Computed values

We ran SOGGA on a (10-10)-oriented TiV2 surface in P63/mmc (13.0 Å thick film) and found that its work function φ is 4.01 eV.
We ran HSE06 on a (110)-oriented MgIr4 surface in I4/m (17.2 Å thick film) and found that its work function φ is 5.15 eV.